Simulation summary

Crystal  Case  Theory  Remark  Result
aqueous oxidation of the Si-H bond of Si(OSiH3)(SiH3)(OH)-H (a cluster model of silicon with oxygen) by HO2⁻  3 further explicit waters, etchant at 1 mol/L, multistep oxidation  ωB97M-V/SMD//B3LYP-D4  this method missed its lab check  reactant-complex free energy at 25 °C, referenced to the free reactants -16.3 kJ/mol; Gibbs free energy change at 25 °C from the separated reactants to transition state 1 (Si-O bond-forming step) 18.4 kJ/mol; ΔG(separated reactants → intermediate adduct) at 25 °C -10.0 kJ/mol; Gibbs free energy change from the separated reactants to the product complex at 25 °C -463.0 kJ/mol
the aqueous cleavage of the Si-N bond of Si(NH2)2F-NHSiH3 (a cluster model of silicon nitride) by OH⁻  4 further explicit waters, etchant at 1 mol/L, associative path  PBE0-D3(BJ)/SMD//B3LYP-D4  this method missed its lab check  reactant-complex free energy at 25 °C, referenced to the free reactants 22.0 kJ/mol; Gibbs free energy change at 25 °C from the separated reactants to transition state 1 (Si-O bond-forming step) 52.5 kJ/mol; free energy of intermediate 1 (adduct) at 25 °C with respect to the separated reactants -9.5 kJ/mol; Gibbs free energy of the second transition state (H transfer) relative to the separated reactants at 25 °C 21.4 kJ/mol; relative Gibbs energy of the adduct INT2 (25 °C, separated reactants as zero) 23.8 kJ/mol; Gibbs free energy change from the separated reactants to the product complex at 25 °C -32.3 kJ/mol
combined attack of HF and H₃O⁺ on a Si(OSiH₃)F₂-OSiH₃ cluster representing SiO₂ with Si–O bond rupture in aqueous medium  3 further explicit waters, etchant at 1 mol/L, its parts already together, associative path  DLPNO-CCSD(T)/CBS//B3LYP-D4 plus ωB97M-V/SMD solvation  this method missed its lab check  reactant-complex free energy at 25 °C, referenced to the free reactants 40.9 kJ/mol; activation free energy ΔG‡ from the isolated reactants to TS1 at 25 °C (H transfer with formation of the Si-F bond) 59.3 kJ/mol; free energy of intermediate 1 (adduct) at 25 °C with respect to the separated reactants 47.6 kJ/mol; Gibbs free energy of the second transition state (H transfer) relative to the separated reactants at 25 °C 49.9 kJ/mol; relative Gibbs energy of the adduct INT2 (25 °C, separated reactants as zero) 45.8 kJ/mol; Gibbs free energy of TS3 (Si-O bond cleavage) relative to the separated reactants at 25 °C 46.9 kJ/mol
aqueous cleavage of the Si-N bond of Si(OH)2-NH in the ring Si(OH)2NH(SiH2NH)3 (a cluster model of silicon nitride) by F⁻  3 further explicit waters, etchant at 1 mol/L, associative path  ωB97M-V/C-PCM//B3LYP-D4  this method missed its lab check  reactant-complex free energy at 25 °C, referenced to the free reactants 16.4 kJ/mol; Gibbs free energy change at 25 °C from the separated reactants to transition state 1 (Si-F bond-forming step) 31.3 kJ/mol; free energy of intermediate 1 (adduct) at 25 °C with respect to the separated reactants 23.4 kJ/mol; Gibbs free energy of the second transition state (H transfer) relative to the separated reactants at 25 °C 70.9 kJ/mol; relative Gibbs energy of the adduct INT2 (25 °C, separated reactants as zero) 70.1 kJ/mol; Gibbs free energy of the third intermediate (adduct) relative to the separated reactants at 25 °C 67.7 kJ/mol
NH₃-induced Si-Br cleavage in Si(SiH₃)₃-Br (halogen-etched Si cluster model, aqueous)  3 further explicit waters, etchant at 1 mol/L, associative path  ωB97M-V/SMD//B3LYP-D4  this method missed its lab check  reactant-complex free energy at 25 °C, referenced to the free reactants 24.3 kJ/mol; Gibbs free energy change at 25 °C from the separated reactants to transition state 1 (Si-N bond-forming step) 40.5 kJ/mol; ΔG(separated reactants → intermediate adduct) at 25 °C -7.6 kJ/mol; Gibbs free energy change from the separated reactants to the product complex at 25 °C 2.6 kJ/mol
the aqueous cleavage of the Ga-O bond of Ga(OH)2(H2O)-OSn(OH)3 (a cluster model of an oxide of In, Ga, Zn or Sn, such as IGZO or ITO) by OH⁻  3 further explicit waters, etchant at 1 mol/L, hydrolysis  ωB97M-V/C-PCM//B3LYP-D4  this method missed its lab check; includes the metal's uptake of water; the metal may hold too few waters; forms with a further bridge, which can be much lower, were left out  reactant-complex free energy at 25 °C, referenced to the free reactants -139.8 kJ/mol; ΔG‡ (Ga–O cleavage, 25 °C, vs. separated reactants) -112.2 kJ/mol; Gibbs free energy change from the separated reactants to the product complex at 25 °C -109.9 kJ/mol
the aqueous cleavage of the Si-O bond of SiH-O at a corner of the cage Si4O6, whose other corners bear H (a cluster model of hydrogen silsesquioxane) by HF2⁻  3 further explicit waters, etchant at 1 mol/L, associative path  ωB97M-V/SMD//B3LYP-D4  this method missed its lab check  reactant-complex free energy at 25 °C, referenced to the free reactants 29.5 kJ/mol; ΔG(separated reactants → intermediate adduct) at 25 °C 2.1 kJ/mol; Gibbs free energy change ΔG on going from the separated reactants to the second TS (Si–O scission) at 25 °C 10.4 kJ/mol; Gibbs free energy change from the separated reactants to the product complex at 25 °C -72.5 kJ/mol
aqueous cleavage of the Si-O bond of Si(OH)2-O in the ring Si(OH)2O(SiH2O)3 (a cluster model of SiO2) by HF with H3O⁺  3 further explicit waters, etchant at 1 mol/L, its parts already together, associative path  r2SCAN-D4/SMD//B3LYP-D4  this method missed its lab check  reactant-complex free energy at 25 °C, referenced to the free reactants 20.3 kJ/mol; G_rel of the 1st TS (Si–F formation with 3-fold H transfer, 25 °C, separated reactants as reference) 56.7 kJ/mol; ΔG(separated reactants → intermediate adduct) at 25 °C 31.1 kJ/mol; ΔG‡ of TS2 (Si–O scission with 2 H transfers, 25 °C) measured from the separated reactants 50.4 kJ/mol; Gibbs free energy change from the separated reactants to the product complex at 25 °C 15.5 kJ/mol
aqueous cleavage of the Al-F bond of [AlF(H2O)4-F]⁺ by F⁻  3 further explicit waters, etchant at 1 mol/L, a path on which the metal first binds the new group  LC-ωPBE-D3(BJ)/SMD//B3LYP-D4  this method missed its lab check  reactant-complex free energy at 25 °C, referenced to the free reactants -8.9 kJ/mol; Gibbs free energy change at 25 °C from the separated reactants to transition state 1 (Al-F bond-forming step) 30.3 kJ/mol; G_rel of the intermediate after coordination of a new non-water ligand to the metal and before bond cleavage (25 °C, reference: separated reactants) -30.0 kJ/mol; Gibbs free energy change ΔG on going from the separated reactants to the second TS (Al–F scission) at 25 °C 30.9 kJ/mol; Gibbs free energy change from the separated reactants to the product complex at 25 °C -11.5 kJ/mol
the aqueous cleavage of the Si-H bond of Si(OSiH3)3-H (a cluster model of silicon's native oxide) by water (helped by ethylenediamine)  3 further explicit waters, etchant at 1 mol/L, associative path  PBE0-D3(BJ)/SMD//B3LYP-D4  this method missed its lab check  reactant-complex free energy at 25 °C, referenced to the free reactants 28.9 kJ/mol; activation free energy ΔG‡ from the isolated reactants to TS1 at 25 °C (H transfer with formation of the Si-O bond) 51.4 kJ/mol; ΔG(separated reactants → intermediate adduct) at 25 °C 30.1 kJ/mol; ΔG(TS2) vs. separated reactants (Si-H breaks, 2 H transfers, 25 °C) 57.9 kJ/mol; Gibbs free energy change from the separated reactants to the product complex at 25 °C -71.7 kJ/mol
oxidation of the Si–Ge bond in Si(OSiH₃)₃-GeH₃ (a cluster model of native-oxide-covered SiGe) by aqueous peracetic acid  3 further explicit waters, etchant at 1 mol/L, multistep oxidation  LC-ωPBE-D3(BJ)/SMD//B3LYP-D4  this method missed its lab check  reactant-complex free energy at 25 °C, referenced to the free reactants 24.1 kJ/mol; ΔG(separated reactants → intermediate adduct) at 25 °C 80.1 kJ/mol; Gibbs energy of the second transition state relative to the separated reactants (Ge-O forms, Si-Ge breaks, O-O breaks and 2 H transfers, 25 °C) 100.4 kJ/mol; Gibbs free energy change from the separated reactants to the product complex at 25 °C -452.0 kJ/mol
the aqueous cleavage of the Si-N bond of SiF3-N(SiH3)2 (a cluster model of silicon nitride) by H2PO4⁻  3 further explicit waters, etchant at 1 mol/L, associative path  LC-ωPBE-D3(BJ)/SMD//B3LYP-D4  this method missed its lab check  reactant-complex free energy at 25 °C, referenced to the free reactants 29.5 kJ/mol; Gibbs free energy change at 25 °C from the separated reactants to transition state 1 (Si-O bond-forming step) 35.3 kJ/mol; free energy of intermediate 1 (adduct) at 25 °C with respect to the separated reactants 32.7 kJ/mol; Gibbs free energy of the second transition state (H transfer) relative to the separated reactants at 25 °C 30.4 kJ/mol; relative Gibbs energy of the adduct INT2 (25 °C, separated reactants as zero) -25.5 kJ/mol; G_rel of the 3rd TS (Si-O bond-forming step, T = 25 °C, zero at separated reactants) 9.2 kJ/mol
aqueous wet-etch step in which water, with help from H₂SO₄, breaks the Si-O bond of the low-k OSG model Si(CH₃)(OH)₂-OSiH₃  3 further explicit waters, etchant at 1 mol/L, its parts already together, associative path  ωB97M-V/C-PCM//B3LYP-D4  this method missed its lab check  reactant-complex free energy at 25 °C, referenced to the free reactants 18.2 kJ/mol; Gibbs free energy change at 25 °C from the separated reactants to transition state 1 (Si-O bond-forming step) 72.3 kJ/mol; free energy of intermediate 1 (adduct) at 25 °C with respect to the separated reactants 66.0 kJ/mol; Gibbs free energy of the second transition state (H transfer) relative to the separated reactants at 25 °C 67.8 kJ/mol; relative Gibbs energy of the adduct INT2 (25 °C, separated reactants as zero) 64.0 kJ/mol; free energy of the third transition state (Si-O bond breaking with hydrogen transfer) with respect to the isolated reactants at 25 °C 73.2 kJ/mol
aqueous cleavage of the Si-H bond of Si(BH3⁻)(SiH3)(OH)-H (a cluster model of silicon with boron) by F⁻  3 further explicit waters, etchant at 1 mol/L, associative path  ωB97M-V/SMD//B3LYP-D4  this method missed its lab check; continuum solvation is poor at so high a charge  reactant-complex free energy at 25 °C, referenced to the free reactants 25.0 kJ/mol; Gibbs free energy change at 25 °C from the separated reactants to transition state 1 (Si-F bond-forming step) 105.3 kJ/mol; ΔG(separated reactants → intermediate adduct) at 25 °C 91.3 kJ/mol; ΔG(TS2) vs. separated reactants (Si-H breaks, 2 H transfers, 25 °C) 104.2 kJ/mol; Gibbs free energy change from the separated reactants to the product complex at 25 °C -28.0 kJ/mol
wet-etch step in which HCl in water breaks the In-O bond of the In₂O₃ cluster model InF₂(H₂O)-OIn(OH)₂(H₂O)  3 further explicit waters, etchant at 1 mol/L, its parts already together, a path on which the metal first binds the new group  LC-ωPBE-D3(BJ)/SMD//B3LYP-D4  this method missed its lab check; includes the metal's uptake of water; the metal may hold too few waters; forms with a further bridge, which can be much lower, were left out  reactant-complex free energy at 25 °C, referenced to the free reactants -104.3 kJ/mol; Gibbs free energy change at 25 °C from the separated reactants to transition state 1 (In-Cl bond-forming step) -56.7 kJ/mol; G_rel of the intermediate after coordination of a new non-water ligand to the metal and before bond cleavage (25 °C, reference: separated reactants) -113.8 kJ/mol; Gibbs free energy change ΔG on going from the separated reactants to the second TS (In–O scission) at 25 °C -64.0 kJ/mol; Gibbs free energy change from the separated reactants to the product complex at 25 °C -78.2 kJ/mol
aqueous cleavage of the Si-H bond of Si(SiH3)3-H (a cluster model of silicon) by OH⁻ with N(CH3)4⁺  3 further explicit waters, etchant at 1 mol/L, its parts already together, associative path  ωB97M-V/C-PCM//B3LYP-D4  this method missed its lab check  reactant-complex free energy at 25 °C, referenced to the free reactants 32.2 kJ/mol; Gibbs free energy change at 25 °C from the separated reactants to transition state 1 (Si-O bond-forming step) 38.9 kJ/mol; free energy of intermediate 1 (adduct) at 25 °C with respect to the separated reactants 16.4 kJ/mol; second-intermediate free energy referenced to the free reactants (bond broken, entering group bonded to the centre, 25 °C) 61.7 kJ/mol; ΔG‡ of TS3 (step with 2 H transfers) with respect to the separated reactants at 25 °C 68.4 kJ/mol; Gibbs free energy change from the separated reactants to the product complex at 25 °C -61.3 kJ/mol
the aqueous cleavage of the Si-O bond of Si(OH)2F-OSiH3 (a cluster model of SiO2) by HF  3 further explicit waters, etchant at 1 mol/L, associative path  ωB97M-V/C-PCM//B3LYP-D4  this method missed its lab check  reactant-complex free energy at 25 °C, referenced to the free reactants 21.9 kJ/mol; G_rel of the 1st TS (Si–F formation with 2-fold H transfer, 25 °C, separated reactants as reference) 51.6 kJ/mol; free energy of intermediate 1 (adduct) at 25 °C with respect to the separated reactants 36.7 kJ/mol; relative Gibbs energy of the adduct INT2 (25 °C, separated reactants as zero) 34.4 kJ/mol; Gibbs free energy of TS3 (Si-O bond cleavage) relative to the separated reactants at 25 °C 40.9 kJ/mol; Gibbs free energy change from the separated reactants to the product complex at 25 °C 15.4 kJ/mol
wet-etch step in which HF in water breaks the Si-O bond of the SiO₂ cluster model Si(OH)₃-OSi(OSiH₃)₃  3 further explicit waters, etchant at 1 mol/L, associative path  ωB97M-V/C-PCM//B3LYP-D4  this method missed its lab check  reactant-complex free energy at 25 °C, referenced to the free reactants 25.8 kJ/mol; G_rel of the 1st TS (Si–F formation with 3-fold H transfer, 25 °C, separated reactants as reference) 66.2 kJ/mol; free energy of intermediate 1 (adduct) at 25 °C with respect to the separated reactants 16.6 kJ/mol; relative Gibbs energy of the adduct INT2 (25 °C, separated reactants as zero) 36.1 kJ/mol; free energy of the third transition state (Si-O bond breaking with hydrogen transfer) with respect to the isolated reactants at 25 °C 47.6 kJ/mol; Gibbs free energy change from the separated reactants to the product complex at 25 °C 16.5 kJ/mol
aqueous oxidation of the Si-Si bond of Si(OSiH3)2(SiH3)-SiH3 (a cluster model of silicon under its native oxide) by HO2⁻  3 further explicit waters, etchant at 1 mol/L, multistep oxidation  ωB97M-V/SMD//B3LYP-D4  this method missed its lab check  reactant-complex free energy at 25 °C, referenced to the free reactants 17.8 kJ/mol; ΔG(separated reactants → intermediate adduct) at 25 °C -9.7 kJ/mol; Gibbs energy at 25 °C of the 2nd TS (forming bond Si–O, breaking bonds Si–Si and O–O) minus that of the separated reactants 13.3 kJ/mol; Gibbs free energy change from the separated reactants to the product complex at 25 °C -557.2 kJ/mol
HF₂⁻ attack on a Sn(OH)₃-OSn(OH)₃ cluster representing SnO₂ with Sn–O bond rupture in aqueous medium  1 further explicit water, etchant at 1 mol/L, a path on which the metal first binds the new group  PBE0-D3(BJ)/SMD//B3LYP-D4  this method missed its lab check; includes the metal's uptake of water; the metal may hold too few waters; with so few waters the separated reactants lie too high, so the etchant seems too reactive; forms with a further bridge, which can be much lower, were left out  reactant-complex free energy at 25 °C, referenced to the free reactants -23.6 kJ/mol; Gibbs free energy change at 25 °C from the separated reactants to transition state 1 (Sn-F bond-forming step) -12.8 kJ/mol; ΔG for forming the first intermediate, with the bond unbroken and a new non-water ligand on the metal, from the separate reactants at 25 °C -47.0 kJ/mol; Gibbs free energy of the second transition state (H transfer) relative to the separated reactants at 25 °C -40.2 kJ/mol; ΔG of the second intermediate vs. separated reactants (bond intact, new ligand other than H2O on the metal, 25 °C) -63.2 kJ/mol; G(TS3) − ΣG(isolated reactants) for Sn–F bond making with H transfer at 25 °C -45.0 kJ/mol
Si-N cleavage reaction in the SiN_x wet etch by aqueous NH₃ (model cluster SiF₃-NHSiH₃)  3 further explicit waters, etchant at 1 mol/L, associative path  r2SCAN-D4/SMD//B3LYP-D4  this method missed its lab check  reactant-complex free energy at 25 °C, referenced to the free reactants 35.1 kJ/mol; free energy of intermediate 1 (adduct) at 25 °C with respect to the separated reactants -39.6 kJ/mol; Gibbs free energy of the second transition state (H transfer) relative to the separated reactants at 25 °C -7.9 kJ/mol; relative Gibbs energy of the adduct INT2 (25 °C, separated reactants as zero) -23.2 kJ/mol; G_rel of the 3rd TS (Si-N bond-forming step, T = 25 °C, zero at separated reactants) 13.5 kJ/mol; Gibbs free energy of the third intermediate (adduct) relative to the separated reactants at 25 °C -40.4 kJ/mol
water-induced Ga–N bond scission in aqueous Ga(OH)₂(H₂O)-NHGa(OH)₂(H₂O) (a molecular model of GaN)  3 further explicit waters, in pure water, hydrolysis  LC-ωPBE-D3(BJ)/SMD//B3LYP-D4  this method missed its lab check; includes the metal's uptake of water; the metal may hold too few waters; forms with a further bridge, which can be much lower, were left out  reactant-complex free energy at 25 °C, referenced to the free reactants -10.7 kJ/mol; ΔG‡ (Ga–N cleavage, 25 °C, vs. separated reactants) 57.9 kJ/mol; Gibbs free energy change from the separated reactants to the product complex at 25 °C -24.0 kJ/mol
wet-etch step in which HF in water breaks the Ge-O bond of the GeO₂ cluster model GeCl₂(OH)-OGeH₃  3 further explicit waters, etchant at 1 mol/L, associative path  ωB97M-V/C-PCM//B3LYP-D4  this method missed its lab check  reactant-complex free energy at 25 °C, referenced to the free reactants 23.3 kJ/mol; G_rel of the 1st TS (Ge–F formation with 2-fold H transfer, 25 °C, separated reactants as reference) 32.5 kJ/mol; free energy of intermediate 1 (adduct) at 25 °C with respect to the separated reactants 22.0 kJ/mol; Gibbs free energy of the second transition state (H transfer) relative to the separated reactants at 25 °C 15.8 kJ/mol; relative Gibbs energy of the adduct INT2 (25 °C, separated reactants as zero) 19.6 kJ/mol; Gibbs free energy change from the separated reactants to the product complex at 25 °C 26.1 kJ/mol
the aqueous oxidation of the Ge-Si bond of Ge(OSiH3)3-SiH3 (a cluster model of SiGe under its native oxide) by peracetic acid  3 further explicit waters, etchant at 1 mol/L, multistep oxidation  ωB97M-V/C-PCM//B3LYP-D4  this method missed its lab check  reactant-complex free energy at 25 °C, referenced to the free reactants 27.3 kJ/mol; free energy of INT1 (bond still intact) relative to isolated reactants at 25 °C 30.6 kJ/mol; ΔG(TS2, Ge–Si cleavage + H transfer) vs. separated reactants at 25 °C 36.3 kJ/mol; free-energy change at 25 °C from the separated reactants to the second intermediate (in which the bond is broken and the site left vacant) 2.7 kJ/mol; Gibbs energy of the third transition state relative to the separated reactants (2 Ge-O bonds form and O-O breaks, 25 °C) 59.6 kJ/mol; Gibbs free energy change from the separated reactants to the product complex at 25 °C -416.3 kJ/mol
the aqueous cleavage of the Si-O bond of SiF3-OSi(OH)3 (a cluster model of SiO2) by acid hydrolysis with H3O⁺  3 further explicit waters, etchant at 1 mol/L, associative path  PBE0-D3(BJ)/SMD//B3LYP-D4  this method missed its lab check; probably too high, as the hydronium must stay beside the bond  reactant-complex free energy at 25 °C, referenced to the free reactants 31.5 kJ/mol; Gibbs free energy change at 25 °C from the separated reactants to transition state 1 (Si-O bond-forming step) 53.3 kJ/mol; free energy of intermediate 1 (adduct) at 25 °C with respect to the separated reactants 41.4 kJ/mol; ΔG‡ of TS2 (2 H transfers) measured from the separated reactants at 25 °C 50.3 kJ/mol; relative Gibbs energy of the adduct INT2 (25 °C, separated reactants as zero) 52.2 kJ/mol; ΔG‡ for H transfer via TS3 measured from the separated reactants at 25 °C 65.0 kJ/mol
hydrolytic cleavage of the silicon–oxygen bond of the SiO₂ model compound Si(OSiH₃)₂F-OSiH₃ facilitated by aqueous H₂SO₄  3 further explicit waters, etchant at 1 mol/L, its parts already together, associative path  LC-ωPBE-D3(BJ)/SMD//B3LYP-D4  this method missed its lab check  reactant-complex free energy at 25 °C, referenced to the free reactants 30.6 kJ/mol; Gibbs free energy change at 25 °C from the separated reactants to transition state 1 (Si-O bond-forming step) 65.7 kJ/mol; free energy of intermediate 1 (adduct) at 25 °C with respect to the separated reactants 58.3 kJ/mol; ΔG‡ of TS2 (2 H transfers) measured from the separated reactants at 25 °C 68.7 kJ/mol; relative Gibbs energy of the adduct INT2 (25 °C, separated reactants as zero) 62.8 kJ/mol; Gibbs free energy of TS3 (Si-O bond cleavage) relative to the separated reactants at 25 °C 68.8 kJ/mol
the aqueous cleavage of the Si-O bond of Si(OH)2F-OSi(OH)3 (a cluster model of SiO2) by HF with H3O⁺  3 further explicit waters, etchant at 1 mol/L, its parts already together, associative path  ωB97M-V/C-PCM//B3LYP-D4  this method missed its lab check  reactant-complex free energy at 25 °C, referenced to the free reactants 32.0 kJ/mol; activation free energy ΔG‡ from the isolated reactants to TS1 at 25 °C (H transfer with formation of the Si-F bond) 43.6 kJ/mol; free energy of intermediate 1 (adduct) at 25 °C with respect to the separated reactants 35.6 kJ/mol; Gibbs free energy of the second transition state (H transfer) relative to the separated reactants at 25 °C 32.4 kJ/mol; relative Gibbs energy of the adduct INT2 (25 °C, separated reactants as zero) 27.7 kJ/mol; Gibbs free energy of TS3 (Si-O bond cleavage) relative to the separated reactants at 25 °C 32.6 kJ/mol
the aqueous cleavage of the Si-O bond of Si(CH3)3-OSi(OH)3 (a cluster model of a silylated oxide or low-k film) by HF2⁻ with NH4⁺  3 further explicit waters, etchant at 1 mol/L, its parts already together, direct path with no adduct  r2SCAN-D4/SMD//B3LYP-D4  this method missed its lab check  reactant-complex free energy at 25 °C, referenced to the free reactants 7.6 kJ/mol; Gibbs energy at 25 °C of the activated complex (forming Si···F, breaking Si···O, transfer of H) minus that of the isolated reactants 77.7 kJ/mol; Gibbs free energy change from the separated reactants to the product complex at 25 °C 10.8 kJ/mol
Si–C acid hydrolysis by H₃O⁺(aq) in SiC or SiCO modeled as a Si(OH)₃-CH₂SiH₃ cluster  2 further explicit waters, etchant at 1 mol/L, dissociative path  ωB97M-V/C-PCM//B3LYP-D4  this method missed its lab check; probably too high, as the hydronium must stay beside the bond  reactant-complex free energy at 25 °C, referenced to the free reactants 25.0 kJ/mol; free energy of TS1 (H transfer) relative to isolated reactants at 25 °C 145.1 kJ/mol; free energy of INT1 (bond still intact) relative to isolated reactants at 25 °C 114.0 kJ/mol; free-energy change at 25 °C from the separated reactants to the second intermediate (in which the bond is broken and the site left vacant) 94.0 kJ/mol; G_rel of the 3rd TS (Si-O bond-forming step, T = 25 °C, zero at separated reactants) 105.5 kJ/mol; Gibbs free energy change from the separated reactants to the product complex at 25 °C -47.6 kJ/mol
the aqueous cleavage of the Si-O bond of SiF2-O in the ring SiF2O(SiH2O)4 (a cluster model of SiO2) by HF2⁻  3 further explicit waters, etchant at 1 mol/L, associative path  LC-ωPBE-D3(BJ)/SMD//B3LYP-D4  this method missed its lab check  reactant-complex free energy at 25 °C, referenced to the free reactants 28.0 kJ/mol; Gibbs free energy change at 25 °C from the separated reactants to transition state 1 (Si-F bond-forming step) 34.6 kJ/mol; free energy of intermediate 1 (adduct) at 25 °C with respect to the separated reactants 2.2 kJ/mol; relative Gibbs energy of TS2 (Si-F formation and H transfer, 25 °C, separated reactants = 0) 28.0 kJ/mol; relative Gibbs energy of the adduct INT2 (25 °C, separated reactants as zero) 2.9 kJ/mol; Gibbs free energy of the third intermediate (adduct) relative to the separated reactants at 25 °C -4.9 kJ/mol
Si nitride Si-N bond cleavage by HF + H₃O⁺ (Si(NH₂)₃-N(SiH₃)₂ cluster, water as solvent)  3 further explicit waters, etchant at 1 mol/L, its parts already together, associative path  ωB97M-V/SMD//B3LYP-D4  this method missed its lab check  reactant-complex free energy at 25 °C, referenced to the free reactants -22.5 kJ/mol; Gibbs free energy change at 25 °C from the separated reactants to transition state 1 (Si-O bond-forming step) -21.7 kJ/mol; free energy of intermediate 1 (adduct) at 25 °C with respect to the separated reactants -39.2 kJ/mol; relative Gibbs energy of the adduct INT2 (25 °C, separated reactants as zero) -89.8 kJ/mol; Gibbs free energy of the third intermediate (adduct) relative to the separated reactants at 25 °C -83.8 kJ/mol; Gibbs free energy of TS4 (Si–F bond formation) relative to the separated reactants at 25 °C -59.0 kJ/mol
aqueous-phase Si–H scission of Si(OH)₃-H by the OH⁻ ion  3 further explicit waters, etchant at 1 mol/L, associative path  PBE0-D3(BJ)/SMD//B3LYP-D4  this method missed its lab check  reactant-complex free energy at 25 °C, referenced to the free reactants -9.0 kJ/mol; Gibbs free energy change at 25 °C from the separated reactants to transition state 1 (Si-O bond-forming step) 40.1 kJ/mol; free energy of intermediate 1 (adduct) at 25 °C with respect to the separated reactants 15.4 kJ/mol; Gibbs free energy change ΔG on going from the separated reactants to the second TS (Si–H scission) at 25 °C 42.2 kJ/mol; second-intermediate free energy referenced to the free reactants (bond broken, entering group bonded to the centre, 25 °C) -2.0 kJ/mol; ΔG‡ for H transfer via TS3 measured from the separated reactants at 25 °C 1.1 kJ/mol